DFT results

According to LAK ΔSCF on r2SCAN geometries, a Ga atom (neighbours O at 1.80, 1.82, 1.84 and 1.85 Å; nearest metal In at 3.03 Å) in amorphous In-Ga-Zn-O (In:Ga:Zn = 3:1:1) (defect-free, quenched sample 5) (remark: not checked against measurements; a learned potential made the glass) has an E<sub>B</sub>(Ga 2p) − ⟨E<sub>B</sub>(Ga 2p, defect-free film)⟩ of -0.08 eV.